Crystal	Space group	System	Theory	Remark	Result
Au1 Pt1 (110)	P4/mmm	12.1 Å thick film	GGA-PBE	doubtful: the k-mesh, or the interpolation on it, may be too coarse	DOS near EF (about ±0.2 eV) 0.922 states/eV per atom
Pt1 Se1 Te1 (11-20)	P3m1	9.8 Å thick film	WC	doubtful	DOS near EF (about ±0.2 eV) 0.378 states/eV per atom
skutterudite cobalt triphosphide	-	neutral Co vacancy defect, supercell of 32 atoms	GGA-PBE	-	DOS near EF (about ±0.4 eV) 0.211 states/eV per atom
ordered Hf0.5Zr0.5Si (100)	Pmn21	5.6 Å thick film	GGA-PBEsol	-	surface formation energy 2.06 J/m^2
C1 N2 Ta2 W1 (010)	Amm2	9.2 Å thick film	GGA-PBE	-	workfunction 4.44 eV
Al4 Ba1	I4/mmm	-	r²SCAN	-	DOS near EF (about ±0.2 eV) 0.246 states/eV per atom
Ti3Sn3N8	P-6	C substituting for N (next to 3 Ti), 6.25% C	GGA-PBE	-	cell parameter a 8.708 Å; c lattice constant 3.369 Å; average nearest-neighbor distance at the 3-coordinate dopant site 2.013 Å; change in average atomic volume 1.391 %
HfTiS2Se2	P-3m1	neutral H interstitial, 24-atom cell, from the pure elements	SevenNet-0 (machine-learned potential)	doubtful: it includes the strain energy of another functional's geometry	formation energy E_f 0.43 eV